{"formula": "CdSnMgO3", "sg": "Pmm2, #25", "xc": "DFT (LDA)", "hole mass (harmonic mean over directions) [m_e]": 1.645}
{"formula": "GaAlN2", "sg": "P3m1, #156", "case": "+2% uniaxial deformation along [0001], cell otherwise fixed", "xc": "SevenNet-l3i5+D3(BJ) (machine-learned potential)", "energy relative to the unstrained cell [meV/atom]": 4.902, "uniaxial stress, positive in tension [GPa]": 7.099}